Formula  Symmetry  Functional  Remark  Average high-frequency dielectric constant  Isotropic average of the lattice thermal conductivity tensor at 300 K [W m⁻¹ K⁻¹]  Lattice contribution to the thermal conductivity normal to the c axis at 300 K [W m⁻¹ K⁻¹]  c-axis lattice thermal conductivity at 300 K [W m⁻¹ K⁻¹]  Orientation-averaged phonon thermal conductivity at 300 K for isotopically pure material [W m⁻¹ K⁻¹]  Isotropically averaged refractive index n(λ → ∞)
CdBeGe2P4  I-4, No. 82  DFT (PBEsol)  doubtful  12.10  19.40  20.17  17.85  20.94  3.478